{"formula": "trigonal Ge₇Si", "sg": "P3m1", "case": "substitutional aluminum on the germanium site (Al_Ge) (site 5 of 7), on 1 of 28 sublattice sites", "xc": "PBE", "lattice constant a [Å]": 4.038, "lattice constant c [Å]": 13.29, "mean distance from the doped site to its 4 nearest neighbours [Å]": 2.476, "change in volume per atom [%]": -0.004}
{"formula": "Zn2SSe", "sg": "P-4m2", "case": "neutral Zn interstitial, 32-atom cell", "xc": "revPBE", "calculated widest gap near the Fermi level [eV]": 1.143, "calculated gap between filled and empty levels [eV]": 0.239}
{"formula": "(112̄0) rhombohedral RuIr surface", "sg": "R3̄m", "case": "film thickness 9.5 Å", "xc": "PBEsol", "density of states within about 0.2 eV of the Fermi level [states/eV per atom]": 1.295}
{"formula": "tetragonal CdInGaSe₄", "sg": "I4̄", "case": "neutral interstitial lithium (Liᵢ), 35-atom cell, μi = μi(pure element)", "xc": "SevenNet-0 (machine-learned potential)", "formation energy [eV]": -1.98}
{"formula": "orthorhombic Cr₂MoSi", "sg": "Ama2", "xc": "MACE-MPA-0 (machine-learned potential)", "transverse speed of sound in a polycrystal [km/s]": 3.974, "elastic Debye temperature [K]": 567.2}
{"formula": "(112̄0) hexagonal TaVN₂ surface", "sg": "P6̄m2", "case": "film thickness 5.7 Å", "xc": "PBE", "surface energy [J/m2]": 2.85}
{"formula": "InGaAs2", "sg": "P3m1", "case": "Ge substituting for As (next to 1 Ga and 3 In), 1 in 18", "xc": "MACE-MPA-0+D3(BJ) (machine-learned potential)", "substitution energy [eV]": 0.86}
{"formula": "ThRhGa", "sg": "P-62m", "xc": "r²SCAN", "density of states within about 0.4 eV of the Fermi level [states/eV per atom]": 0.607}
{"formula": "trigonal MoW₅C₃Si₃", "sg": "P31m", "xc": "PBEsol", "density of states within about 0.4 eV of the Fermi level [states/eV per atom]": 0.402, "energy of mixing from Mo2CSi and W2CSi in the P-6m2 structure [meV/atom]": -1.985}
{"formula": "pyrite-type CdSe₂", "sg": "Pa3̄", "case": "substitutional iodine on the selenium site (I_Se), on 1 of 16 sublattice sites", "xc": "HSE06@PBE", "calculated widest gap near the Fermi level [eV]": 0.909, "calculated gap between filled and empty levels [eV]": 0.909, "net spin moment of the cell [μB]": 1, "largest spin moment on one atom [μB]": 0.261}
{"formula": "WMoO6", "sg": "P4mm", "case": "Ta substituting for Mo, 1 in 4", "xc": "PET-OMAD-S (machine-learned potential)", "substitution energy [eV]": -1.72}
{"formula": "orthorhombic ThPd", "sg": "Pnma", "xc": "rVV10", "calculated band gap [eV]": 0.00}
{"formula": "monoclinic Pt₃Se₄Te₂", "sg": "C2/m", "xc": "PET-OMAD-S (machine-learned potential)", "remark": "doubtful: it relaxed to a cell whose proportions differ from the given one's by over 8%", "shear modulus (Hill average) [GPa]": 28.64, "Young's modulus (Hill average) [GPa]": 74.44, "Poisson's ratio (Hill average)": 0.299, "longitudinal speed of sound in a polycrystal [km/s]": 3.176, "transverse speed of sound in a polycrystal [km/s]": 1.699, "elastic Debye temperature [K]": 203.2}
{"formula": "FeCoMn2", "sg": "F-43m", "case": "(110) surface, 4.0 Å film", "xc": "r2SCAN+rVV10", "calculated band gap [eV]": 0.00}
{"formula": "(001) NaCl-type lanthanum phosphide surface", "case": "film thickness 15.1 Å", "xc": "PBE", "work function [eV]": 3.72}
{"formula": "(0001) hexagonal ThCd₃ surface", "sg": "P6₃/mmc", "case": "film thickness 9.8 Å", "xc": "r2SCAN+SOC", "remark": "doubtful: it includes the strain energy of another functional's geometry", "surface energy [J/m2]": 0.99}
{"formula": "(112̄0) rhombohedral Hf₃NbC₄ surface", "sg": "R3̄m", "case": "film thickness 4.9 Å", "xc": "r²SCAN", "remark": "doubtful: it includes the strain energy of another functional's geometry", "surface energy [J/m2]": 3.82}
{"formula": "(112̄0) rhombohedral LiGaAsI surface", "sg": "R3m", "case": "film thickness 10.4 Å", "xc": "PBE+D3", "calculated smallest direct gap [eV]": 1.039}
{"formula": "(100) orthorhombic SnGeO₄ surface", "sg": "Cmmm", "case": "film thickness 12.9 Å", "xc": "PBE+D3", "electron affinity [eV]": 7.09}
{"formula": "trigonal CdZn₂S₂Se", "sg": "P3m1", "case": "substitutional lithium on the cadmium site (Li_Cd), on 1 of 4 sublattice sites", "xc": "PBEsol", "lattice constant a [Å]": 3.864, "lattice constant c [Å]": 9.896, "mean distance from the doped site to its 4 nearest neighbours [Å]": 2.408, "change in volume per atom [%]": -3.131}
{"formula": "monoclinic CdZn₆O₇", "sg": "C2/m", "xc": "PBE", "lattice constant a [Å]": 10.29, "lattice constant b [Å]": 3.097, "lattice constant c [Å]": 9.413}
{"formula": "orthorhombic HfTiN", "sg": "Pmn2₁", "case": "neutral titanium vacancy (V_Ti), 24-atom cell, μi = μi(pure element)", "xc": "r²SCAN", "remark": "doubtful: it includes the strain energy of another functional's geometry", "formation energy [eV]": 3.80}
{"formula": "(0001) hexagonal chromium disilicide surface", "case": "film thickness 10.5 Å", "xc": "CHGNet 0.3.0 (machine-learned potential)", "surface energy [J/m2]": 0.54}
{"formula": "Fe2CoNi", "sg": "P4/mmm", "xc": "MACE-MPA-0 (machine-learned potential)", "elastic constant C44 [GPa]": 111.0, "Poisson's ratio (Hill average)": 0.336}